amorphous SiO2 with 4.1 Si-CH3 per nm², reaction Ru(tmm)(CO)3 → Ru(tmm)(CO)2* + CO (Ru(tmm)(CO)3 = tricarbonyl(trimethylenemethane)ruthenium), 1.45 nm² cell, gas at 10 Pa by transition-state theory on ωB97M-V//r²SCAN+rVV10 (remark: r2SCAN+rVV10 missed its lab check on sticking probabilities; may include the release of crowding strain; one patch of a glass that a learned potential made; the saddle may be that of another motion; the slab may have a lower form) => log10 of the net rate per site in s⁻¹ at 150 °C, ignoring competing reactions -11.4, log10 of the net rate per site in s⁻¹ at 250 °C, ignoring competing reactions -8.9, log10 of the net rate per site in s⁻¹ at 350 °C, ignoring competing reactions -7.1, log10 of the net rate per site in s⁻¹ at 450 °C, ignoring competing reactions -5.8
monoclinic hafnium oxide (P2_1/c, no. 14), oxygen–oxygen defect pair (O_{i}–O_{i}), charge +2, atom: O with 2 O at 1.47 to 1.51 Å and 2 Hf at 2.29 to 2.54 Å, part of the defect by PBEsol ΔSCF on r²SCAN geometries (remark: such values missed their lab check; less sure, as charge may have moved towards the hole) => O 1s XPS chemical shift vs. the mean of all oxygen sites in the defect-free crystal 4.88 eV
H–Si(100)(2×1) with one Si–H bond per dimer atom, band of the C-H stretch of CH2 bonded to C and N (the lower in wavenumber of 2 such; one mode per cell) at the reacting site after the step Si-H* + Hf(NEtMe)4 → Si-NEtMe* + HfH(NEtMe)3, 1.2 nm² cell by rev-vdW-DF2 (remark: the product may have lower forms) => avg. bond length (stretching bonds) 1.114 Å
clean RuAl(110), O atom (bonded to C, and to Al and Ru of the surface) of intact adsorbed CF3COOH, coverage 1.00 per nm² by RPBE ΔSCF on r²SCAN+rVV10 geometries (remark: not checked against measurements) => O 1s binding energy shift relative to O bonded to C in gas-phase CF3COOH (work function of the adsorbate-free surface added) -3.32 eV
elementary step HCOO* + * → CO2* + H* on Mo(111) by RPBE//rev-vdW-DF2 (remark: not checked against measurements) => surface reaction energy ΔE, each adsorbate in its own cell -0.36 eV
ZrSi (Cmcm), Si vacancy by RPBE (remark: the same calculation in r2SCAN missed its lab check on diffusion in compounds; a lower path may exist) => migration energy along the b axis 4.76 eV, b-axis diffusion activation energy, E_f + E_m, stoichiometric crystal at 300 °C 6.86 eV
Cl→Al substitution (Cl in place of Al) at the Σ3 (111)[1-10] symmetric tilt GB in CsCl-structure NiAl, substituting on the most open Al site, one solute atom per 0.57 nm² by r2SCAN (remark: not checked against measurements) => solute segregation energy, referenced to a substitutional site in bulk NiAl (negative values favour segregation) -1.01 eV
a-InGaZnO4 (low density, 5.24 g/cc), In atom (with a share of the trapped electrons; neighbours O at 2.11, 2.15 and 2.18 Å; nearest metal Zn at 2.60 Å; 2.73 Å from the defect) at interstitial H (charge -1; as a hydroxyl; nearest metals Ga at 2.5 Å, Zn at 2.5 Å, In at 2.7 Å, Zn at 3.0 Å and In at 3.1 Å) by r2SCAN (remark: a learned potential made the glass; it may ionize in a larger cell; metals trap two of the electrons, and in HSE06 such forms are almost never as stable as charge +1; includes a lasting rearrangement of the glass) => defect-induced increase in the s-electron population of the atom's sphere 0.21
HF adsorbed on β-Si3N4(0001) with 6.0 Cl and 6.0 NH per nm², coverage 0.67 per nm², intact by RPA@PBEsol//r²SCAN+rVV10 (remark: not checked against measurements; at best metastable, as a reacted form is lower in r2SCAN+rVV10) => adsorption energy, defined as E(adsorbate/surface) − E(surface) − E(free adsorbate) -0.10 eV
rutile cell of 8 TiO2 formula units with 2 Ti replaced with La and 2 H inserted interstitially, lowest arrangement found, stress-free, space group P-1, the ideal rutile cell's axes a ≤ b, single domain at 0 K and fixed strain by LDA (remark: the same calculation in r2SCAN+rVV10 missed its lab check; the rutile cell is probably only metastable; the rutile cell is partly reconstructed; functionals disagree over twofold along one direction; functionals disagree on whether it's polar; undoped rutile TiO2 comes out much too soft) => smallest eigenvalue of the static dielectric tensor 15.9, median eigenvalue of the static permittivity tensor ε_s 54.1, largest eigenvalue of the static dielectric tensor 72.4
reaction CH2C(CH)O* + O* → CH2C(C)O* + OH* on the Ru(0001) surface by rev-vdW-DF2 => transition-state C–H bond length for the bond being broken 1.48 Å, length of the forming H-O bond in the transition state 1.27 Å, TS imaginary mode frequency with a frozen slab (absolute value) 1649 cm⁻¹, net charge on the adsorbate at the saddle point (Bader partitioning) -1.56 e, ΔE_ZPE‡ for the forward reaction -0.14 eV
bare W(110), reaction Hf(NEtMe)4 → C12H31HfN4* + H* (by C-H scission; Hf(NEtMe)4 = tetrakis(ethylmethylamido)hafnium) at a full inhibitor layer of (dimethylamino)trimethylsilane (bound by SiMe3(NMe2) → SiC5H14N* + ½ H2; 2.0 per nm²), less one molecule per cell,, 1.48 nm² cell, gas at 10 Pa by transition-state theory on r²SCAN+rVV10 (remark: not checked against measurements; with estimated vibrations) => log10 of the net rate per site in s⁻¹ at 150 °C, ignoring competing reactions 4.1, log10 of the net rate per site in s⁻¹ at 250 °C, ignoring competing reactions 4.1, log10 of the net rate per site in s⁻¹ at 350 °C, ignoring competing reactions 4.0